First-principles data

r2SCAN+rVV10 with HSE06 band edges gives the cubic cesium hydride (100)/cubic Ca<sub>3</sub>SnO(100) heterojunction a band offset VBM(CsH) − VBM(Ca<sub>3</sub>SnO) of -3.66 eV and a band offset CBM(CsH) − CBM(Ca<sub>3</sub>SnO) of -0.68 eV.
r2SCAN meta-GGA gives ScIr2 on AlN(000-1) an interface energy per unit area of 1.34 J m⁻².
r2SCAN+rVV10 gives cubic calcium(100) on an orthorhombic AlInN<sub>2</sub>(100) [wurtzite (11-20)] substrate (remark: this method failed a lab check: work of separation) an ideal work of separation of 2.78 J m⁻².
r2SCAN+rVV10 with HSE06 band edges predicts that the monoclinic PbTi<sub>3</sub>O<sub>7</sub>(001)/hexagonal molybdenum disulfide (0001) heterojunction has a band offset VBM(PbTi<sub>3</sub>O<sub>7</sub>) − VBM(MoS<sub>2</sub>) of -0.63 eV and a band offset CBM(PbTi<sub>3</sub>O<sub>7</sub>) − CBM(MoS<sub>2</sub>) of 1.21 eV.
a dielectric-dependent hybrid + SOC predicts that the interface of β-Ga1.25Al0.75O3 with β-Ga2O3 on β-Ga1.25Al0.75O3(−201) has a band offset CBM(β-Ga2O3) − CBM(β-Ga1.25Al0.75O3) of -0.597 eV, a calculated energy gap of β-Ga1.25Al0.75O3 of 5.946 eV and a calculated energy gap of β-Ga<sub>2</sub>O<sub>3</sub> of 5.210 eV.
r2SCAN meta-GGA gives Br in an interfacial interstitial site of the Ge-on-Si(110) heterostructure (at a coverage of 0.8 × 10¹⁴ atoms cm⁻²) (remark: another sort of site lies lower) an interface segregation energy E<sub>seg</sub> with respect to bulk Si of -0.35 eV and an interface segregation energy E<sub>seg</sub> with respect to bulk Ge of 0.00 eV.
r2SCAN+rVV10 with HSE06 band edges predicts that C2/c Ta2O5(100) on Pnma GeS(100) has a band offset VBM(Ta<sub>2</sub>O<sub>5</sub>) − VBM(GeS) of -3.55 eV and a band offset CBM(Ta<sub>2</sub>O<sub>5</sub>) − CBM(GeS) of -0.55 eV.
r2SCAN+rVV10 with HSE06 band edges predicts that the rhombohedral alumina(01-12)/rhombohedral magnesium cyanamide (01-12) heterojunction has a band offset VBM(Al<sub>2</sub>O<sub>3</sub>) − VBM(MgCN<sub>2</sub>) of -1.09 eV and a band offset CBM(Al<sub>2</sub>O<sub>3</sub>) − CBM(MgCN<sub>2</sub>) of 2.08 eV.
r2SCAN+rVV10 predicts that tantalum(110) on TiAl-terminated antiperovskite-structured Ti<sub>3</sub>AlC(111) has an ideal work of separation of 4.79 J m⁻², a W<sub>adh</sub> (upper limit 2 × metal surface energy) of 4.79 J m⁻², a contact angle of 48 degrees and an equilibrium interfacial distance d<sub>0</sub> of 2.30 Å.
r2SCAN+rVV10 with HSE06 band edges predicts that a cubic scandium arsenide (100)/orthorhombic antimony trisulfide (100) stack (remark: this method failed a lab check: a barrier's change between two metals on one substrate) has a Schottky barrier to the conduction band of 0.42 eV and a Schottky barrier to the valence band of 1.37 eV.
r2SCAN meta-GGA gives the interface between platinum silicide and silicon(001), with interfacial Ge an interface energy per unit area of 0.82 J m⁻².
r2SCAN+rVV10 with HSE06 band edges gives gold(001) on SrO-terminated cubic perovskite-structured strontium titanate (001) a Schottky barrier to the conduction band of 1.85 eV.
HSE06 + SOC gives GaAs0.3125P0.6875/Al0.3125Ga0.6875P on GaP(110) a band offset CBM(Al<sub>0.3125</sub>Ga<sub>0.6875</sub>P) − CBM(GaAs<sub>0.3125</sub>P<sub>0.6875</sub>) of -0.133 eV, a band offset VBM(GaAs<sub>0.3125</sub>P<sub>0.6875</sub>) − VBM(Al<sub>0.3125</sub>Ga<sub>0.6875</sub>P) of 0.466 eV, a calculated energy gap of GaAs<sub>0.3125</sub>P<sub>0.6875</sub> of 1.878 eV and a calculated energy gap of Al<sub>0.3125</sub>Ga<sub>0.6875</sub>P of 2.211 eV.
r2SCAN+rVV10 gives hexagonal titanium diboride (10-12) on a wurtz-stannite AgCd<sub>2</sub>GaS<sub>4</sub>(100) substrate (remark: this method failed a lab check: work of separation) an ideal work of separation of 2.37 J m⁻².
a dielectric-dependent hybrid + SOC gives LaLuO3/KNbO3 on SrZr0.75Hf0.25O3(001) (remark: this method failed a lab check: barrier for electrons) a band offset CBM(KNbO<sub>3</sub>) − CBM(LaLuO<sub>3</sub>) of -3.877 eV.
r2SCAN+rVV10 gives lithium(110) on silicon nitride (0001) (α-silicon nitride type) (remark: this method failed its lab check) an ideal work of separation of 1.93 J m⁻², a W<sub>adh</sub> (upper limit 2 × metal surface energy) of 1.10 J m⁻² and a contact angle of 0 degrees.
r2SCAN+rVV10 gives F-43m InP(100) on I-42d CdSnP2(100), fit 2 (remark: not checked against measurements) a band offset VBM(InP) − VBM(CdSnP<sub>2</sub>) of -0.07 eV and a band offset CBM(InP) − CBM(CdSnP<sub>2</sub>) of 0.15 eV.
HSE06 + SOC predicts that the interface of gallium arsenide with In<sub>0.0625</sub>Al<sub>0.625</sub>Ga<sub>0.3125</sub>As on GaAs(110) has a band offset CBM(In<sub>0.0625</sub>Al<sub>0.625</sub>Ga<sub>0.3125</sub>As) − CBM(GaAs) of 0.254 eV, a band offset VBM(GaAs) − VBM(In<sub>0.0625</sub>Al<sub>0.625</sub>Ga<sub>0.3125</sub>As) of 0.311 eV, a calculated energy gap of GaAs of 1.304 eV and a calculated energy gap of In<sub>0.0625</sub>Al<sub>0.625</sub>Ga<sub>0.3125</sub>As of 1.870 eV.
r2SCAN+rVV10 predicts that Pm-3m AuZn(100) on F-43m CdS(110) has a shortest distance across the interface of 2.25 Å and an interfacial dipole of -0.54 eV.
r2SCAN+rVV10 predicts that tetragonal NbPd<sub>3</sub>(112) on a D8m pentatungsten trisilicide (101) substrate has an ideal work of separation of 4.21 J m⁻², a shortest distance across the interface of 2.52 Å and a ΔΦ (NbPd<sub>3</sub> relative to W<sub>5</sub>Si<sub>3</sub>) of 0.20 eV.
r2SCAN+rVV10 predicts that monoclinic Ir<sub>4</sub>Si<sub>5</sub>(100) on a hexagonal molybdenum ditelluride (0001) substrate (remark: this method failed a lab check: work of separation) has an ideal work of separation of 0.88 J m⁻².
HSE06 hybrid DFT predicts that the cubic copper(I) bromide (110)/tetragonal copper indium diselenide (110) heterojunction (remark: not checked against measurements) has a band offset VBM(CuBr) − VBM(CuInSe<sub>2</sub>) of -0.15 eV and a band offset CBM(CuBr) − CBM(CuInSe<sub>2</sub>) of 1.29 eV.
r2SCAN+rVV10 gives hexagonal zirconium(10-11) on a tetragonal yttrium phosphate (110) substrate a shortest distance across the interface of 2.18 Å and an interfacial dipole of 0.41 eV.
r2SCAN with HSE06 band edges predicts that the interface between HfMo<sub>2</sub> and zinc oxide (10-10) (remark: this method failed its lab check) has a Schottky barrier to the conduction band of -0.45 eV and a Schottky barrier to the valence band of 2.95 eV.
r2SCAN meta-GGA gives the crystalline tantalum carbide/hafnium oxide interface, interfacial oxygen 7 nm⁻² (remark: a learned potential made the glass; this method failed its lab check) an effective work function of 4.038 eV.
r2SCAN+rVV10 with HSE06 band edges gives the tetragonal BaZrN<sub>2</sub>(001)/monoclinic arsenic telluride (100) heterojunction a band offset VBM(BaZrN<sub>2</sub>) − VBM(As<sub>2</sub>Te<sub>3</sub>) of 0.25 eV and a band offset CBM(BaZrN<sub>2</sub>) − CBM(As<sub>2</sub>Te<sub>3</sub>) of 1.57 eV.
r2SCAN+rVV10 predicts that P4/mmm FePt(001) on R-3m YOF(0001) has a shortest distance across the interface of 2.16 Å and an interfacial dipole of 1.17 eV.
r2SCAN meta-GGA gives interfacial Sc_Ni in NiGe(010)/Ge(001) (at a coverage of 1.55 × 10¹⁴ atoms cm⁻²) (remark: another sort of site lies lower; the Fermi level reaches a band edge; a lone dopant may differ; an idealized interface; this method failed its lab check) an n-SBH shift relative to the undoped interface of -0.14 eV.
r2SCAN+rVV10 with HSE06 band edges predicts that the rhombohedral NaTlO<sub>2</sub>(10-14)/cubic boron phosphide (110) heterojunction has a band offset VBM(NaTlO<sub>2</sub>) − VBM(BP) of -1.07 eV and a band offset CBM(NaTlO<sub>2</sub>) − CBM(BP) of -1.19 eV.
r2SCAN+rVV10 with HSE06 band edges gives a cubic iridium(110)/orthorhombic indium monosulfide (100) stack (remark: this method failed a lab check: a barrier's change between two metals on one substrate) a Schottky barrier to the conduction band of 0.34 eV and a Schottky barrier to the valence band of 1.55 eV.
r2SCAN+rVV10 predicts that I4/mmm TiH2(101) on Pnma Ba3GeO(010) has a shortest distance across the interface of 1.84 Å and an interfacial dipole of 2.45 eV.
r2SCAN meta-GGA predicts that the crystalline W<sub>3</sub>HfN<sub>4</sub>/zirconia interface, interfacial oxygen 7 nm⁻² (remark: a learned potential made the glass; this method failed its lab check) has an effective work function of 4.642 eV.